DFT results

- Zn4Se2TeS (space group No. 25): GGA-PBEsol E − E(I-42m ordering) 4.291 meV atom⁻¹
- CdIn2Se4 (space group Ama2): HSEsol (remark: doubtful: it includes the strain energy of another functional's geometry) E − E(I-42m ordering) 14.98 meV atom⁻¹
- NaAg2PS4 (space group No. 82): DFT-LDA E − E(I-42m ordering) 49.23 meV atom⁻¹